Simulation summary

| crystal | system | theory | remark | A_iso(¹¹⁵In) [MHz] | principal ¹¹⁵In hyperfine coupling constant of least magnitude [MHz] | second-strongest principal hyperfine coupling to the indium-115 nucleus [MHz] | largest-magnitude principal value of the ¹¹⁵In hyperfine tensor [MHz] |
|---|---|---|---|---|---|---|---|
| low-density a-InGaZnO4 model with ρ = 5.24 g·cm⁻³ | In atom (neighbours O at 2.10, 2.15, 2.18, 2.27 and 2.33 Å; nearest metal Ga at 2.92 Å; 2.03 Å from the defect) at an O vacancy (charge +1; the missing O was bonded to 2 In and 1 Zn; nearest metals In at 2.0 Å, In at 2.0 Å, Zn at 2.2 Å, Zn at 3.1 Å and Ga at 3.1 Å) | HSE06 on r²SCAN geometries | not checked against measurements; a learned potential made the glass; this method's Ga and In couplings were 30 to 70% too small in two measured radicals; the isotropic part lacks core polarization; this form is never the stable one in HSE06 | 989 | 953 | 954 | 1059 |